1. A1 (fcc) Cu as an ideal crystal, 0 K tension perpendicular to (55-1), fixed in-plane lattice, zero shear, smallest oriented cell, no slip possible: r2SCAN meta-GGA σ̄_lat at peak normal stress, tension positive 15.5 GPa